CrB-type ThPt was studied in r2SCAN meta-GGA, where its mean Bader basin volume (Th) equals 22.1 Å³ and its mean Bader basin volume (Pt) equals 27.3 Å³. Within r2SCAN meta-GGA, Au2GeTe [R-3m, No. 166] is found to have a field gradient Vzz (Ge) of 7.34 ×10²¹ V/m², a field gradient's asymmetry (Ge) of 0.00, a quadrupole coupling size (Ge) of 34.8 MHz, a highest NQR line (Ge) of 5.80 MHz, a field gradient Vzz (Te) of 13.0 ×10²¹ V/m² and a field gradient's asymmetry (Te) of 0.00. Li2Sc2ZrS6 [C2/m, No. 12] was studied in HSE06 hybrid DFT, where its calculated least direct gap equals 2.77 eV and its calculated band gap with spin-orbit coupling equals 2.19 eV. Within r2SCAN+rVV10, Y3ScTe4 [Cmmm, No. 65] is found to have a volume of 28.0 Å³/atom. Li2Ca2Si2O7 [P6122] was studied in r2SCAN meta-GGA, where its calculated band gap equals 5.52 eV. Mg4Ir2Au [I4/mmm] was studied in r2SCAN meta-GGA, where its volume equals 17.4 Å³/atom. Within r2SCAN + SOC, Sr2AgN [R3m, No. 160] is found to have a valence spin splitting of 29 meV and a conduction spin splitting of 0.00 meV. Within r2SCAN meta-GGA, Sc6Ag3Zn [P21/m] is found to have a states at the Fermi level per eV per atom of its element (Sc 3d) of 0.98, a states at the Fermi level per eV per atom of its element (Ag 4d) of 0.062 and a states at the Fermi level per eV per atom of its element (Zn 3d) of 0.015. Within r2SCAN meta-GGA, La2CuSi3 [Fmmm, No. 69] is found to have a shear modulus of 68.9 GPa, a Young's modulus of 166 GPa, a Poisson ratio of 0.21, a density of 5.49 g/cm³, a hydrostatic bulk modulus of 92.7 GPa and a universal anisotropy index of 0.14. Within r2SCAN meta-GGA, La8CoRuPt2 [P2/m, No. 10] (remark: metallic, and in good metals electrons carry most of the heat) is found to have a bulk over shear modulus of 2.87, a longitudinal sound speed of 2.19 km/s, a transverse sound speed of 1.07 km/s, a mean sound speed of 1.20 km/s, a Debye temperature of 112 K and a minimum lattice thermal conductivity of 0.24 W/(m K). Within r2SCAN meta-GGA, Ca3InSn3 [C2/m, No. 12] is found to have a calculated band gap of 0.00 eV. Ba2YRhO6 [Fm-3m] was studied in r2SCAN meta-GGA, where its interband ε2 (0.5 eV) equals 1.9, its interband ε2 (0.75 eV) equals 0.24, its interband ε2 (1 eV) equals 0.14, its interband ε2 (1.25 eV) equals 0.98, its interband ε2 (1.5 eV) equals 2.2 and its interband ε2 (2 eV) equals 5.3.